Calculated properties

Compound, Space group, Case, Method, Remark, Result, expt.
Mo2Co2Ni, I4/mmm, -, GGA-PBEsol, -, length of lattice vector a 2.600 angstrom; c lattice constant 18.25 angstrom; crystallographic density Dx 9.921 g cm⁻³; average nearest-neighbour interatomic distance 2.496 angstrom; shortest center-to-vertex distance in the Mo coordination polyhedron 2.586 angstrom; maximum first-shell Mo–neighbour separation r_max 2.600 angstrom, -
GaSe, -, "sheet, -0.8% biaxial strain in its plane", GGA-PBEsol, -, wavenumber of the lowest-lying optical phonon at the Brillouin zone centre (negative if imaginary) 53.35 cm-1, -
AuNaO, "Cmme, No. 67", -, r²SCAN, -, atomic volume 18 Å³ per atom, -
germanium, -, -, LAK, -, VRH shear modulus G 52.88 GPa; E_Hill 124.0 GPa; single-crystal elastic constant C11 116.3 GPa; single-crystal elastic constant C12 36.39 GPa; single-crystal elastic constant C44 63.78 GPa, "shear modulus = 56.46 GPa, Young's modulus = 130 GPa, C11 = 128.5 GPa (300 K), C12 = 48.3 GPa (diamond, 300 K), C44 = 67 GPa (diamond, single crystal)"
ordered AlTe0.5Se0.5, "R3m, No. 160", -, r2SCAN+D3(BJ), doubtful, conduction-band effective mass 0.44 m_e, -
W3VS7Se, "P3m1, No. 156", on the lattice of NbW3S7Se, LDA, doubtful: the smearing may have much effect on the result, magnetization M 0.0 μ_B/atom, -
Zn5CdO6, "P3m1, No. 156", -1.5% biaxial strain in the (0001) plane, PET-OMat-S (machine-learned potential), -, atomic volume 13 Å³ per atom, -
PtCu3Sn4, P2/m, -2% biaxial strain in the (010) plane, PET-OMat-S (machine-learned potential), -, atomic volume 19 Å³ per atom, -